Computed values

Within vdW-DF, MnAl12 (space group No. 204) (-0.75% biaxial strain in the (001) plane) is found to have an electronic density of states near the Fermi level (within about 0.4 eV) of 0.286 states/eV per atom. MgMn2Pt9 (space group No. 123) was studied in HISS, where its electronic density of states near the Fermi level (within about 0.4 eV) equals 0.436 states/eV per atom, its spin polarization around the Fermi energy equals 6.95 % and its largest single-site spin moment (m_max) equals 4.414 μ_B. Within BEEF-vdW, HfZr2PdNi3Sb4 (space group No. 6) (on the lattice of HfZr2PdNi3As4) is found to have an electronic density of states near the Fermi level (within about 0.4 eV) of 0.412 states/eV per atom. LiCa5Hg5Sn (space group No. 44) (on the lattice of LiCa5Zn5Sn) was studied in DFT-HSE06, where its electronic density of states near the Fermi level (within about 0.4 eV) equals 0.400 states/eV per atom. Within SOGGA, orthorhombic CaVO3 (space group Pnma) (at 8 GPa) is found to have an electronic density of states near the Fermi level (within about 0.4 eV) of 0.371 states/eV per atom, a spin polarization around the Fermi energy of 13.48 % and a largest single-site spin moment (m_max) of 0.238 μ_B. Within DFT-PBEsol, La4PdPt3Si4 (space group No. 5) (-1% biaxial strain in the (001) plane) is found to have an electronic density of states near the Fermi level (within about 0.4 eV) of 0.676 states/eV per atom, a strain energy of 2.523 meV per atom and an average in-plane stress (tensile positive) of -1.794 GPa. URe2 (space group No. 194) was studied in DFT-r2SCAN, where its electronic density of states near the Fermi level (within about 0.4 eV) equals 1.650 states/eV per atom. Within DFT-r2SCAN, V8Ga4BC3 (space group R3m) (-0.8% biaxial strain in the (0001) plane) is found to have an electronic density of states near the Fermi level (within about 0.4 eV) of 0.491 states/eV per atom, a strain energy of 1.669 meV per atom and an average in-plane stress (tensile positive) of -2.940 GPa. Within r2SCAN+rVV10, ZrSnTe10 (space group Amm2) (at 6 GPa) is found to have an electronic density of states near the Fermi level (within about 0.4 eV) of 0.352 states/eV per atom. Ag2FeCuSb2O8 (space group No. 81) was studied in AM05, where its electronic density of states near the Fermi level (within about 0.4 eV) equals 0.302 states/eV per atom, its spin polarization around the Fermi energy equals -42.94 % and its largest single-site spin moment (m_max) equals 3.618 μ_B. HgInGa4Se8 (space group No. 111) (+1% biaxial strain in the (001) plane) was studied in DFT-PBEsol, where its electronic density of states near the Fermi level (within about 0.4 eV) equals 0.279 states/eV per atom. Ta2Re2STe7 (space group No. 156) (on the lattice of V2Re2STe7) was studied in r2SCAN+rVV10, where its electronic density of states near the Fermi level (within about 0.4 eV) equals 0.496 states/eV per atom, its spin polarization around the Fermi energy equals 15.10 % and its largest single-site spin moment (m_max) equals 0.798 μ_B. As4S3 (space group No. 166) was studied in DFT (LDA), where its electronic density of states near the Fermi level (within about 0.4 eV) equals 0.090 states/eV per atom. Within DFT (LDA), TiMo3Se6Te2 (space group No. 44) (at 8 GPa) is found to have an electronic density of states near the Fermi level (within about 0.4 eV) of 0.398 states/eV per atom. Hf2Zr2NbS10 (space group P3m1) (+0.5% biaxial strain in the (0001) plane) was studied in HSE06+D3(BJ), where its electronic density of states near the Fermi level (within about 0.4 eV) equals 0.129 states/eV per atom. Within DFT-HSE06, Mg8Pt4Pd2LiZn (space group No. 10) is found to have an electronic density of states near the Fermi level (within about 0.4 eV) of 0.287 states/eV per atom.